Simulation summary

Na$_{2}$CoFe$_{2}$O$_{5}$ [P2$_{1}$, #4] by DFT (r2SCAN) -> largest atomic moment 3.52 μB, lead of parallel spins over the best other order -279 meV per magnetic atom
Na$_3$LaMn$_3$O$_{15}$As$_3$ [P6$_3$/m, no. 176] by r2SCAN+U (remark: the magnetic order is undecided) -> largest atomic moment 3.34 μB, magnetisation 0.42 T
CoB2O3F2 [Cmc21] by r2SCAN+rVV10 -> largest atomic moment 2.54 μB, magnetisation 0.00 T, lead of parallel spins over the best other order -1 meV per magnetic atom
Tc$_3$WN$_4$Cl$_8$ [C2, no. 5] by DFT (r2SCAN) (remark: the magnetic order is undecided) -> largest atomic moment 0.32 μB, magnetisation 0.03 T, lead of parallel spins over the best other order 0.0 meV per magnetic atom